Formula	Space group	Case	Method	Result
AuS	C2/m	-	HSE06 + spin-orbit coupling	undoped Seebeck coefficient (600 K) -324 μV/K; undoped Seebeck coefficient (900 K) -231 μV/K
NaBa3TaO6	R-3c	-	DFT-r2SCAN	mean phonon frequency (Na) 205 cm-1; mean phonon frequency (Ba) 107 cm-1; mean phonon frequency (Ta) 172 cm-1; mean phonon frequency (O) 358 cm-1
BaCa2Sb2	P-3m1	-	r²SCAN and r²SCAN+rVV10	electronic permittivity 6.94; ionic permittivity 5.59; refractive index 2.63; birefringence 0.051; reflectance below the gap 0.202; electronic polarisability 30.5 Å³ per formula unit
LaScO2S	P4mm	holes	HSE06 + spin-orbit coupling	Seebeck coefficient at 300 K (doping 1e+18 per cm³) 520 μV/K; Seebeck coefficient at 300 K (doping 1e+19 per cm³) 325 μV/K; Seebeck coefficient at 300 K (doping 1e+20 per cm³) 154 μV/K; Seebeck coefficient at 300 K (doping 1e+21 per cm³) 69 μV/K
Ca3TeS2	P-3m1	-	r²SCAN + spin-orbit coupling	undoped Seebeck coefficient with scattering by density of states (900 K) -67 μV/K
NaGdMgWO6	P21	-	DFT-r2SCAN	rms displacement at 298 K (O, a) 0.080 Å; rms displacement at 298 K (O, b) 0.081 Å; rms displacement at 298 K (O, c) 0.080 Å
SrZnSn(PO4)2	P-1	-	DFT-r2SCAN	static dielectric constant 9.2
La2Zn6Ge3	P-62m	-	DFT-r2SCAN	mean phonon frequency (La) 113 cm-1; mean phonon frequency (Zn) 129 cm-1; mean phonon frequency (Ge) 164 cm-1